Calculated properties

monoclinic Zr₈C₃N₂ in C2/m, (111) facet; DFT (r2SCAN); work function 3.22 eV
hexagonal Zr₅CuBi₃ in P6₃/mcm, (112̄0) facet; DFT-PBEsol; work function 3.98 eV